DFT results

According to r²SCAN+rVV10, AgScTe<sub>6</sub>Ti<sub>2</sub> (space group P-31m) has a volume of 27.1 A^3/atom.